DFT results

| compound | symmetry | method | result |
|---|---|---|---|
| TiPd₂ | I4/mmm | DFT-PBEsol | E_f -0.64 eV atom⁻¹ |
| Pd₃PtAl₃Si | R3 | DFT-PBEsol | phonon-limited temperature coefficient of resistivity α (300 K) 0.37 % per K |
| Rb₂U₂O₇ | P2₁/c | r2SCAN, of the electrons alone, at long wavelengths | index of refraction 1.941; Δn 0.275 |
| RbCdIn6 | P4/mmm | r2SCAN+rVV10, from the optical spectrum | ωp,intra 3.97 eV |
| LiCu₂P₂ | I4/mmm | anisotropic Eliashberg theory in r2SCAN | r2SCAN superconducting critical temperature from the anisotropic Eliashberg equations 0.0 K |
| ordered Ba₂NBr₀.₈Cl₀.₂ | R3̄m | r2SCAN+rVV10 | V/N 28.5 Å^3/atom |
| Ni₅GaAs | P4/mmm | PBEsol with the coupling to phonons | γ 2.72 mJ/(mol K²) |
| Cs₂CaTa₂O₇ | R3̄m | DFT-HSE06 | computed minimum direct band gap 5.37 eV; mass density 4.67 g/cc; energy relative to competing phases 86 meV/atom |
| GaS | C2/m | r2SCAN+rVV10 | magnetic moment per atom 0.00 μB/atom |
| TiSn₂O₄ | P4₂/mbc | r2SCAN+rVV10 | highest hole effective mass in any crystal direction 1.58 m0; separation ΔE between the top valence band and the next lower band at the hole band edge 0.28 eV; minimum interband spacing to the next-higher band over near-edge electron states 0.03 eV; minimum splitting between the top two valence bands near the VBM 0.00 eV; magnitude of the exchange splitting of the conduction band edge 0.00 eV; depth of the highest opposite-spin valence state below the valence band maximum 0.00 eV |
| NaAlGeO4 | I-4 | DFT-r2SCAN | magnetic moment per atom 0.00 μB/atom |
| GeHSeF | P21 | DFT-HSE06 | computed minimum direct band gap 1.79 eV |
| La₂MgGeO₆ | R3̄ | DFT-HSE06 | computed minimum direct band gap 6.23 eV; mass density 6.70 g/cc; energy relative to competing phases 3 meV/atom |
| BaCaMgN₂ | P3m1 | DFT-PBEsol | V/N 17.7 Å^3/atom |
| AcZnAsO | P4/nmm | DFT-r2SCAN | V/N 20.4 Å^3/atom |
| CuAlCl₄ | I4̄ | DFT-r2SCAN | E_f -1.39 eV atom⁻¹ |